Computed values

HSE06 run on near-interface V_O for SiO2 on the polar c-plane faces of 4H-SiC, 5.6 Å into the amorphous SiO2 from interface 2, the C face, (000-1), of 4H-SiC against SiO2, total charge 0, reaction: Si-Si + H2O → Si-OH + H-Si (remark: one path at one site in one model; an end point may not be fully relaxed; not checked against measurements) finished: forward barrier = 1.91 eV, reverse barrier = 3.08 eV, reaction energy (final less initial state) = -1.17 eV
r²SCAN run on Ga DB (As_2O back-bonded) near Al2O3/In0.5Ga0.5As(001) with cation termination, 0.5 Å into the In0.5Ga0.5As from interface 1, the upper cation-terminated (001) face of In0.5Ga0.5As against Al2O3, total charge 0, reaction: among the atoms of Ga-H + HCl, a step that breaks Cl-H and forms In-Cl, Al-O and H-H (remark: one path at one site in one model; a more direct path may be much lower; the H2 is bound to the site; the start is hardly a minimum; not checked against measurements) finished: forward barrier = 0.02 eV